monoclinic Zr2Pt2Te2SSe5 [Pm, #6] was studied in HSE06 (remark: doubtful: it includes the strain energy of another functional's geometry), where its heat of formation equals -0.94 eV per atom.